compound; case; functional; Cu-I distance (new bond, first product) [Å]; Mayer bond order between the newly bonded Cu and I atoms in the first product; Hirshfeld partial charge on the Cu atom of the first product [e]; r(H–O) for the bond formed in the second product [Å]; MBO(H–O) for the new bond in the second product
gas-phase protolysis Cu(hfac)(cod) + HI → Cu(cod)I + Hhfac; Hhfac: hexafluoroacetylacetone (enol), cod: 1,5-cyclooctadiene, hfac: hexafluoroacetylacetonate; ωB97X-D3(BJ); 2.41; 1.00; 0.28; 0.99; 0.88